Simulation summary

Compound	Method	Remark	Result
hexagonal Co(10-11) on a Ta(100) substrate	r²SCAN+rVV10	-	work of separation W_sep 4.32 J m⁻²; minimum atom–atom distance between film and substrate 2.40 Å; contact potential difference Φ(Co) − Φ(Ta) 1.07 eV
hexagonal MoS2(0001)/CuPN2(110) interface	r²SCAN+rVV10 with HSE06 band edges	-	Ev(MoS2) - Ev(CuPN2) 0.29 eV; Ec(MoS2) - Ec(CuPN2) -1.55 eV
Te(10-10)/Bi2O3(010) interface	r²SCAN+rVV10 with HSE06 band edges	-	Ev(Te) - Ev(Bi2O3) 1.61 eV
V8N(100) on a Zn2SiO4(11-20) substrate	r²SCAN+rVV10	this method failed a lab check: work of separation	work of separation W_sep 3.04 J m⁻²